When Ba3CaSn2Bi2 (Fmmm) is calculated with DFT-r2SCAN, the mean atomic volume is 36.0 Å^3/atom.

We ran r²SCAN+D3(BJ) on TiPtS3Se (P3m1) (remark: doubtful: the gap is so narrow that the bands may be crossed or inverted) and found that its calculated band gap E_g is 0.14 eV.

When MgO6Sr5 (C2/m) is calculated with RS-DDH, the calculated band gap E_g is 5.90 eV.

We ran HSE12s on ordered Ba0.5Sr0.5F (R-3m) (remark: without LO-TO splitting) and found that its highest phonon wavenumber at q = 0 (without LO–TO splitting) is 280 cm⁻¹.

When ordered Ta0.5Nb0.5W (Fm-3m) is calculated with DFT-HSE06, the calculated band gap E_g is 0.00 eV.

When AgBaBiSr (F-43m) (under 2 GPa) is calculated with BLYP, the calculated band gap E_g is 0.21 eV.

When anatase-type zirconium oxide is calculated with DFT-r2SCAN, the maximum zone-centre vibrational frequency of the computational cell is 788.0 cm⁻¹.

When CsH2KPd (R3m) is calculated with AM05, the mean atomic volume is 29.1 Å^3/atom.

When Bi2O6Sr (P-31m) is calculated with DFT-r2SCAN (remark: without LO-TO splitting), the highest phonon wavenumber at q = 0 (without LO–TO splitting) is 578 cm⁻¹.

When ordered In0.8Al0.2P (I-4m2) is calculated with DFT-r2SCAN (remark: without LO-TO splitting), the highest phonon wavenumber at q = 0 (without LO–TO splitting) is 414 cm⁻¹.

We ran DFT-PBEsol on Hg3SeTe2 (C2) and found that its calculated band gap E_g is 0.40 eV.

When zinc aluminum selenide (ZnAl2Se4) (P-42m) (uniaxial [110] strain of -0.75%) is calculated with DFT-r2SCAN, the static k value is 8.5.